Relaxed structures from a DFT study of atomic O adsorbed on Ni/Si-terminated NiSi(111) precovered with 13.0 O per nm²

They can include metastable forms and reference structures, such as a clean host or a free molecule. Learned potentials proposed many of the starting structures, and made any amorphous part.

A slab (Ni42O16Si48), relaxed in rev-vdW-DF2 with the first 51 atoms held:
106
Lattice="12.2077 0 0 -3.6401 9.4845 0 0 0 22.5" pbc="T T F"
Si 10.925 0.632 6
Si 5.643 3.794 6
Si 0.36 6.955 6
Ni 10.224 2.833 6.214
Ni 4.942 5.995 6.214
Ni -0.341 9.156 6.214
Si 5.426 0.475 6.349
Si 0.144 3.637 6.349
Si 7.069 6.798 6.349
Si 1.746 1.488 6.425
Si 8.671 4.65 6.425
Si 3.389 7.811 6.425
Ni 3.874 2.291 6.56
Ni -1.409 5.453 6.56
Ni 5.516 8.614 6.56
Si 8.455 1.331 6.774
Si 3.172 4.492 6.774
Si -2.11 7.654 6.774
Ni 6.365 2.25 7.511
Ni 1.083 5.412 7.511
Ni 8.008 8.573 7.511
Ni -0.119 1.743 7.78
Ni 6.806 4.905 7.78
Ni 1.523 8.066 7.78
Si 9.998 2.662 8.517
Si 4.716 5.824 8.517
Si -0.567 8.985 8.517
Ni 2.372 1.702 8.731
Ni 9.297 4.863 8.731
Ni 4.015 8.025 8.731
Si 6.102 0.357 8.942
Si 4.499 2.505 8.866
Si 0.82 3.518 8.942
Si -0.783 5.667 8.866
Si 7.745 6.68 8.942
Si 6.142 8.828 8.866
Ni 8.229 1.16 9.077
Ni 2.947 4.321 9.077
Ni -2.336 7.483 9.077
Si 0.603 0.2 9.291
Si 7.528 3.361 9.291
Si 2.246 6.522 9.291
Ni 10.721 1.119 10.028
Ni 5.438 4.28 10.028
Ni 0.156 7.441 10.028
Ni 4.236 0.612 10.297
Ni -1.046 3.773 10.297
Ni 5.879 6.934 10.297
Si 2.147 1.531 11.033
Si 9.072 4.692 11.033
Si 3.789 7.854 11.033
Ni 8.399 6.849 11.106
Ni 1.364 3.762 11.279
Ni 6.719 0.526 11.433
Si 5.151 2.329 11.421
Ni 7.358 3.018 11.442
Si 3.536 4.627 11.387
Si -0.225 5.467 11.447
Ni 0.445 0.062 11.518
Si 6.771 5.336 11.52
Ni 1.985 6.354 11.539
Si 8.931 1.302 11.639
Si -1.802 7.733 11.572
Si 6.963 8.556 11.566
Si -0.327 2.268 11.868
Si 1.266 8.695 11.892
Ni 2.893 0.059 12.512
Ni 9.822 3.142 12.587
Ni 4.368 6.414 12.612
Ni 3.144 2.691 12.744
Ni 5.131 8.78 12.844
Ni 0.011 7.087 12.864
Ni 5.112 4.023 12.975
Ni -2.222 5.802 13
Ni 10.847 0.731 13.149
O 6.78 4.976 13.146
Ni 8.471 7.98 13.338
Ni 5.151 1.268 13.423
Si 1.565 4.029 13.527
Si 2.248 6.835 13.72
Si 6.922 0.005 13.854
Si 8.048 5.424 14.175
Ni 0.568 8.732 14.434
O 0.275 4.077 14.484
O 2.416 5.328 14.548
Si 5.571 7.053 14.726
Si -1.216 7.488 14.718
O 2.668 8.111 14.727
Si 9.149 2.989 14.845
Si 4.016 4.596 14.841
Si -1.146 4.842 14.806
O 7.25 6.742 14.814
Si 0.343 0.368 14.899
Si 3.029 2.001 14.896
O 7.922 4.072 15.131
Si 9.808 0.272 15.165
O 4.253 0.935 15.218
O -2.582 8.336 15.161
O 1.531 1.422 15.333
O 8.798 1.534 15.542
O 4.839 5.803 15.594
O 10.371 3.667 15.717
O 5.495 8.371 15.743
O 3.491 3.357 15.797
O -1.011 6.205 15.762
O 11.277 0.493 15.945

A slab (Ni42O16Si48), relaxed in rev-vdW-DF2 with the first 51 atoms held:
106
Lattice="12.2077 0 0 -3.6401 9.4845 0 0 0 22.5" pbc="T T F"
Si 10.925 0.632 6
Si 5.643 3.794 6
Si 0.36 6.955 6
Ni 10.224 2.833 6.214
Ni 4.942 5.995 6.214
Ni -0.341 9.156 6.214
Si 5.426 0.475 6.349
Si 0.144 3.637 6.349
Si 7.069 6.798 6.349
Si 1.746 1.488 6.425
Si 8.671 4.65 6.425
Si 3.389 7.811 6.425
Ni 3.874 2.291 6.56
Ni -1.409 5.453 6.56
Ni 5.516 8.614 6.56
Si 8.455 1.331 6.774
Si 3.172 4.492 6.774
Si -2.11 7.654 6.774
Ni 6.365 2.25 7.511
Ni 1.083 5.412 7.511
Ni 8.008 8.573 7.511
Ni -0.119 1.743 7.78
Ni 6.806 4.905 7.78
Ni 1.523 8.066 7.78
Si 9.998 2.662 8.517
Si 4.716 5.824 8.517
Si -0.567 8.985 8.517
Ni 2.372 1.702 8.731
Ni 9.297 4.863 8.731
Ni 4.015 8.025 8.731
Si 6.102 0.357 8.942
Si 4.499 2.505 8.866
Si 0.82 3.518 8.942
Si -0.783 5.667 8.866
Si 7.745 6.68 8.942
Si 6.142 8.828 8.866
Ni 8.229 1.16 9.077
Ni 2.947 4.321 9.077
Ni -2.336 7.483 9.077
Si 0.603 0.2 9.291
Si 7.528 3.361 9.291
Si 2.246 6.522 9.291
Ni 10.721 1.119 10.028
Ni 5.438 4.28 10.028
Ni 0.156 7.441 10.028
Ni 4.236 0.612 10.297
Ni -1.046 3.773 10.297
Ni 5.879 6.934 10.297
Si 2.147 1.531 11.033
Si 9.072 4.692 11.033
Si 3.789 7.854 11.033
Ni 8.333 6.815 11.13
Ni 1.381 3.778 11.294
Ni 6.689 0.527 11.37
Si 5.167 2.341 11.436
Si 3.552 4.62 11.387
Si -0.208 5.475 11.431
Ni 0.435 0.065 11.518
Si 8.892 1.164 11.454
Ni 7.372 3.082 11.528
Si -1.847 7.718 11.539
Ni 1.996 6.395 11.573
Si 6.945 8.56 11.566
Si -0.262 2.247 11.864
Si 6.654 5.388 11.852
Si 1.253 8.676 11.889
Ni 9.859 3.007 12.297
Ni 2.875 0.034 12.49
Ni 4.506 6.359 12.528
Ni 3.153 2.702 12.745
Ni 5.1 8.807 12.836
Ni 5.26 4.03 12.947
Ni 9.898 5.792 12.932
Ni -0.075 7.082 12.882
Ni 10.85 0.721 13.167
Ni 8.432 7.994 13.328
Ni 5.081 1.18 13.392
O 8.4 2.724 13.459
Si 1.498 3.978 13.559
Si 2.034 6.825 13.775
Si 3.24 9.445 13.839
Si 7.864 5.375 14.046
O 0.172 4.088 14.484
O 2.384 5.296 14.493
Ni 0.475 8.683 14.5
O 7.161 6.768 14.624
Si -1.311 4.801 14.699
Si 5.501 7.146 14.666
Si -1.323 7.467 14.749
O 2.683 8.045 14.709
Si 4.046 4.63 14.762
Si 0.291 0.421 14.918
Si 3.022 2.018 14.896
Si 8.668 2.986 15.049
Si 9.744 0.361 15.234
O 4.201 0.907 15.222
O -2.674 8.362 15.163
O 1.514 1.45 15.339
O 7.622 4.253 15.285
O 10.127 3.583 15.473
O 4.763 5.897 15.527
O 3.547 3.387 15.744
O -1.218 6.124 15.728
O 8.649 1.512 15.772
O 5.52 8.399 15.759
O 11.235 0.597 15.976

A slab (Ni42O15Si48), relaxed in rev-vdW-DF2 with the first 51 atoms held:
105
Lattice="12.2077 0 0 -3.6401 9.4845 0 0 0 22.5" pbc="T T F"
Si 10.925 0.632 6
Si 5.643 3.794 6
Si 0.36 6.955 6
Ni 10.224 2.833 6.214
Ni 4.942 5.995 6.214
Ni -0.341 9.156 6.214
Si 5.426 0.475 6.349
Si 0.144 3.637 6.349
Si 7.069 6.798 6.349
Si 1.746 1.488 6.425
Si 8.671 4.65 6.425
Si 3.389 7.811 6.425
Ni 3.874 2.291 6.56
Ni -1.409 5.453 6.56
Ni 5.516 8.614 6.56
Si 8.455 1.331 6.774
Si 3.172 4.492 6.774
Si -2.11 7.654 6.774
Ni 6.365 2.25 7.511
Ni 1.083 5.412 7.511
Ni 8.008 8.573 7.511
Ni -0.119 1.743 7.78
Ni 6.806 4.905 7.78
Ni 1.523 8.066 7.78
Si 9.998 2.662 8.517
Si 4.716 5.824 8.517
Si -0.567 8.985 8.517
Ni 2.372 1.702 8.731
Ni 9.297 4.863 8.731
Ni 4.015 8.025 8.731
Si 6.102 0.357 8.942
Si 4.499 2.505 8.866
Si 0.82 3.518 8.942
Si -0.783 5.667 8.866
Si 7.745 6.68 8.942
Si 6.142 8.828 8.866
Ni 8.229 1.16 9.077
Ni 2.947 4.321 9.077
Ni -2.336 7.483 9.077
Si 0.603 0.2 9.291
Si 7.528 3.361 9.291
Si 2.246 6.522 9.291
Ni 10.721 1.119 10.028
Ni 5.438 4.28 10.028
Ni 0.156 7.441 10.028
Ni 4.236 0.612 10.297
Ni -1.046 3.773 10.297
Ni 5.879 6.934 10.297
Si 2.147 1.531 11.033
Si 9.072 4.692 11.033
Si 3.789 7.854 11.033
Ni 8.392 6.847 11.107
Ni 1.356 3.756 11.248
Si 3.554 4.626 11.333
Si 5.151 2.302 11.418
Ni 7.353 3.021 11.442
Si -0.248 5.484 11.421
Ni 0.432 0.075 11.515
Ni 6.708 0.513 11.468
Si 8.925 1.318 11.635
Si 6.765 5.35 11.558
Ni 1.986 6.317 11.597
Si -1.818 7.76 11.554
Si 6.948 8.553 11.578
Si -0.301 2.288 11.895
Si 1.26 8.684 11.943
Ni 2.875 0.099 12.521
Ni 9.85 3.15 12.576
Ni 4.501 6.395 12.562
Ni 3.111 2.777 12.73
Ni -0.062 7.127 12.823
Ni 5.167 3.996 12.898
Ni 5.107 8.823 12.853
Ni -2.203 5.798 12.979
Ni 10.837 0.745 13.134
O 6.846 4.911 13.175
Ni 8.477 7.977 13.324
Si 1.64 4.396 13.428
Ni 5.145 1.359 13.477
Si 2.615 6.628 13.746
Si 3.207 9.444 13.868
Si 8.098 5.424 14.19
Ni 0.539 8.83 14.388
O 0.472 4.361 14.55
Si 3.977 4.63 14.696
Si 5.592 7.017 14.729
Si -1.208 7.562 14.715
O 2.588 8.025 14.69
Si 9.236 3.003 14.845
Si -1.062 4.912 14.79
O 7.266 6.735 14.812
Si 0.306 0.416 14.862
Si 2.979 2.059 14.867
Si 9.786 0.264 15.149
O -2.596 8.395 15.112
O 4.207 1.016 15.248
O 8.044 4.109 15.192
O 1.467 1.506 15.275
O 8.84 1.563 15.546
O 10.53 3.649 15.64
O 4.864 5.743 15.564
O 3.368 3.474 15.721
O 5.472 8.351 15.718
O -1.063 6.276 15.759
O 11.256 0.47 15.93
